Crystal; Symmetry; Case; Functional; Remark; Result
fluorinated (-111) surface of monoclinic ZrO2 with 18.0 F atoms per nm²; -; "reaction Zr* + 4 F* + 3 SiBr4(g) → Zr vacancy + ZrFBr3(g) + 3 SiFBr3(g) at a top Zr atom (originally bonded to 6 F; already out on the surface, 6.4 Å from its lattice site), on a reconstructed surface, cell area 1.33 nm²"; r2SCAN+rVV10; "this method missed its lab check on which materials etch; the surface has many rebuilt forms, and lower ones may exist; the surface is metastable, as it has a lower form"; net reaction energy per atom removed 1.41 eV
the gas-phase dissociation SbCl3(thf) → SbCl2(thf) + Cl; -; thf: tetrahydrofuran; r2SCAN-D4//ωB97X-D3(BJ); not checked against measurements; BDE at 0 K 3.45 eV
bare MgO(100) surface; -; ordered monolayer of the thiol C18H38S (R-SH → RS* + H*, R = octadecyl, H* on a surface anion), molecules packed at 4.55 per nm², 2 to a cell; optB88-vdW on rev-vdW-DF2 geometries; "this kind of calculation missed its lab check; such changes were mostly too negative; protons moved, so the layer isn't quite the equation's product"; work function change upon coating (vacuum level shift, no band bending) 0.64 eV
an O vacancy near the interface of Al2O3 on As-terminated GaAs(001); -; 4.0 Å into the amorphous Al2O3 from interface 1, the upper As-terminated (001) face of GaAs against Al2O3, at a site bonded to 3 Al; DFT (r2SCAN); "one site in one model; not converged with the cell's size; a lower structure may be missing; the same calculation in HSE06 missed its lab check"; Hubbard U of the defect level, U_eff, with q = +1 as the middle charge state -0.77 eV
amorphous Ga-Zn oxide (Ga:Zn = 1:1); -; "Zn atom (bonded to 4 O; 3.71 Å from the defect) at an O vacancy (charge +2; the missing O was bonded to 2 Ga and 1 Zn; nearest metals Ga at 3.0 Å, Zn at 3.0 Å, Ga at 3.0 Å, Ga at 3.0 Å and Ga at 3.7 Å)"; HSE06 on r2SCAN geometries; "such values missed their lab check; a learned potential made the glass; includes a lasting rearrangement of the glass"; C_Q (e²qQ/h) of ⁶⁷Zn 17.9 MHz
aqueous reaction of water with the SiO2 model cluster Si(OH)3-OSi(OSiH3)3 that breaks the Si–O bond; -; model with 3 extra explicit waters, reacting associatively in pure water; LC-ωPBE-D3(BJ)/SMD//B3LYP-D4; this method missed its lab check; "ΔG_RC relative to isolated reactants (T = 25 °C) 14.6 kJ mol⁻¹; free energy of intermediate 1 (adduct) at 25 °C with respect to the separated reactants 51.9 kJ mol⁻¹; G_rel of intermediate 2 (adduct, 25 °C, reference: reactants at infinite separation) 76.1 kJ mol⁻¹; TS3 free energy referenced to the free reactants (H transfer, 25 °C) 77.0 kJ mol⁻¹; Gibbs energy of the third reaction intermediate (adduct) minus the summed Gibbs energies of the individual reactants at 25 °C 75.6 kJ mol⁻¹; Gibbs free energy change from the separated reactants to the product complex at 25 °C 33.2 kJ mol⁻¹"
regular Si-Si bond with added Cl near the interface of SiO2 on Si0.75Ge0.25(001) strained to Si; -; located in Si0.75Ge0.25, interface 1 at a distance of 1.6 Å; DFT (r2SCAN); "one site in one model; one charge is only metastable; the passivant doesn't stay bonded at the defect; the defect moves or rebonds away from this site; its depth differs with its charge; the same calculation in HSE06 missed its lab check"; defect transition level (+1/0) above E_V of Si0.75Ge0.25 -0.19 eV
the reaction Co(iPr-dad)2* → Co(CH3CH(CH3)NCHCNCH(CH3)CH3)(iPr-dad)* + H* on Co/Si-terminated CoSi(100) precovered with 2.6 CH3 per nm²; -; 1.56 nm² cell, iPr-dad: 1,4-diisopropyl-1,4-diazabutadiene; harmonic transition-state theory on r2SCAN+rVV10//rev-vdW-DF2; "the same calculation in rev-vdW-DF2 missed its lab check on clean surfaces' barriers; the energy of spin polarization is rev-vdW-DF2's; any barrier to entering the layer is left out; the slab's lower magnetic state isn't used; may be too fast, as any rise to the separated fragments isn't counted"; log10 of the reactive sticking coefficient at 300 °C, neglecting site blocking by the layer -1.0
H/Ge(100)-(2×1) at 1 ML coverage (one H on each dimerized Ge); -; "band of the Ge-N stretch of N bonded to two C and Ge (mixed with the skeletal bend at N bonded to two C and Ge; the higher in wavenumber of 2 such; one mode per cell) at the reacting site after the step Ge-H* + Hf(NEtMe)4 → Ge-NEtMe* + HfH(NEtMe)3, cell covering 1.3 square nanometres"; rev-vdW-DF2; "not checked against measurements; the product may have lower forms"; IR band intensity per simulation cell (electric field along the surface normal) 4.6 km/mol
the reaction Al(CH2CHCH2)(C2H5)* → Al(C2H5)* + CH2CHCH2* on Al-terminated NiAl(100); -; -; harmonic transition-state theory on optB88-vdW//rev-vdW-DF2; the same calculation in rev-vdW-DF2 missed its lab check on barriers; "log10(k_f/s⁻¹) at 200 °C 11.5; log10(k_f/s⁻¹) at 300 °C 11.7; log10(k_f/s⁻¹) at 400 °C 11.8; log10 of the site-normalized backward rate constant in s⁻¹ at unit coverages, 300 °C 4.7"
wurtzite Zn0.67Mg0.33O with Ca on 4.17% of the cation sites; -; stress-free, one quasi-random Zn30Mg16Ca2O48 cell, uniform polarization reversal through the layered hexagonal structure; r2SCAN+rVV10; not checked against measurements; "switching barrier E_b 46.0 meV per formula unit; energy difference between the reversed and initial states at fixed dopant positions 0.4 meV per formula unit; spontaneous polarization P_s (half the switched charge along c) 79.9 μC/cm2"
diffusion of C within the plane of the Σ3 (112)/[1-10] symmetric tilt GB of FCC Cu; -; -; DFT (r2SCAN); this method missed its lab check; ΔE for moving the solute from its most stable bulk Cu site to the segregation site (negative = downhill) -0.57 eV
clean (10-10) surface of AlN; -; "reaction SiH4(g) → SiH3* + H* (dissociative adsorption; SiH3 goes to the Al atom and H to the N atom) at two top atoms that face each other across a trough (bare Al and bare N), cell cross-section 1.23 nm² parallel to the surface"; HSE06-D3(BJ)//r2SCAN+rVV10; not checked against measurements; "E_ads of the unreacted molecule (negative = bound) -0.66 eV; reaction energy relative to the separated reactants -1.82 eV"
amorphous gallium zinc oxide with an atomic Ga:Zn ratio of 1:2; -; "O atom (bonded to 1 Ga and 2 Zn; 3.30 Å from the defect) at an O vacancy (charge 0; the missing O was bonded to 1 Ga and 3 Zn; nearest metals Zn at 1.6 Å, Zn at 1.7 Å, Ga at 1.8 Å, Zn at 2.3 Å and Zn at 3.5 Å)"; LAK on r2SCAN geometries; "such values missed their lab check; a learned potential made the glass"; ¹⁷O quadrupole coupling C_Q (eQV_zz/h) 5.15 MHz
Ru(0001), with a quarter layer of O in hcp hollows (2×2); -; Cl atom (bonded to W, and to Ru of the surface) of intact adsorbed WOCl4, coverage 0.99 per nm²; r2SCAN+rVV10; at best metastable, as a reacted form is lower; "r(Cl-W) 2.62 Å; adsorbate–substrate bond distance d(Cl–Ru) 2.48 Å; z coordinate relative to the highest non-hydrogen atom of the slab without adsorbate 1.3 Å"
pristine hexagonal La2O3(0001); -; "surface O atom (bonded to 4 La; 0.9 Å below the adsorbate-free surface's top heavy atom) beside reacted SiCl4 (split into Cl3Si (on La and O) and Cl (on La)), adsorbed at a surface density of 0.83 × 10¹⁴ per cm²"; r2SCAN on r2SCAN+rVV10 geometries; "other products may be lower; a little less sure, as it converged slowly"; Bader charge on core-ionised O, counting the hole's positive charge -0.85 e
an adatom of Hf on free-standing monolayer 1T-HfS2; -; -; rev-vdW-DF2; "depends on the cell's size; not checked against measurements"; "formation enthalpy of the neutral defect relative to hcp Hf 1.32 eV; neutral defect formation energy (Hf-rich) 1.32 eV; neutral defect formation energy (S-rich) 6.04 eV"
bilayer of H-MoSTe (Te-Mo-S from the bottom) on MoSe2 midway between AbA BcB and AbA CaC stacking; -; stacking listed bottom to top, anions in uppercase, layers strained to a common in-plane lattice constant; HSE06-D3(BJ) on r2SCAN+rVV10 geometries; not checked against measurements; change in electrostatic potential from the bottom vacuum to the top vacuum -1497.6 mV
one Y atom on free-standing monolayer 1H-MoS2 with Nb in place of one Mo; -; -; rev-vdW-DF2 on r2SCAN+rVV10 geometries; the same calculation in r2SCAN+rVV10 missed its lab check; "E_ads at the most favorable site, referenced to the isolated atom, positive for binding 4.13 eV; E_TS (through-sheet penetration, free atom = 0) 1.49 eV; energy change from an adatom on the pristine sheet to the most stable site -1.60 eV; energy at the through-sheet saddle point with respect to an adatom on the defect-free sheet 4.02 eV"
zinc-blende ZnSe; F-43m; As on Se's site, in its lowest form at each charge; hybrid DFT (HSE06); "the spin is unsure; not checked against measurements"; "(1+/0) level relative to the valence band maximum 0.33 eV; pressure coefficient of ε(+1/0) − E_V -110 meV/GPa; shift per unit pressure of the (+1/0) trap depth measured from the conduction band edge, E_C − E_T 183 meV/GPa"
SiGe (F-43m) with O replacing 1.56% of the Si atoms (3.7×10²⁰ cm⁻³); -; periodically doped ordered alloy, neutral dopants in the 3m-symmetric configuration, cell held at the pristine r2SCAN size and shape, no spin-orbit interaction; TASK on r2SCAN geometries; "not checked against measurements; another form is close in energy, and other methods may prefer it; one dopant per cell can't show mixed charge states"; number of delocalized host-band carriers per dopant atom 0.00
gaseous Hf(N(CH3)2)2(CH3)Cp; -; -; ωB97X-D3(BJ); -; μ_tot 1.21 D
amorphous indium gallium oxide with an atomic In:Ga ratio of 1:1; -; "In atom (bonded to 5 O; to 4 O without the defect; 3.93 Å from the defect) at interstitial H (charge -1; as H on metal; nearest metals In at 1.8 Å, In at 2.0 Å, Ga at 3.1 Å, Ga at 3.5 Å and Ga at 3.7 Å)"; DFT (r2SCAN); "not checked against measurements; a learned potential made the glass; usually not the lowest form at this charge; without the cell's charged background, about 0.2 eV higher per unit of positive charge; with the core hole its sign may differ"; "initial-state In 1s core-level binding energy shift relative to the In average in the defect-free film -0.14 eV; initial-state In 1s core-level binding energy shift relative to the same atom in the defect-free structure -0.21 eV"
amorphous indium zinc oxide with an atomic In:Zn ratio of 1:5; -; "O vacancy holding one H (charge 0; as H on metal; the missing O was bonded to 1 In and 3 Zn; nearest metals Zn at 1.9 Å, Zn at 2.2 Å, Zn at 2.2 Å, In at 2.7 Å and Zn at 3.1 Å)"; HSE06 on r2SCAN geometries; "not checked against measurements; a learned potential made the glass; it may ionize in a larger cell; this form is never the stable one in HSE06"; "rms width of the whole ESR spectrum from In, Ga and H hyperfine coupling 271.9 mT; overall ESR hyperfine broadening from In, Ga and H nuclei (standard deviation σ, single dominant nucleus excluded) 12.4 mT; effective fraction of the ~150-atom cell over which the spin is delocalised (participation ratio) 0.057"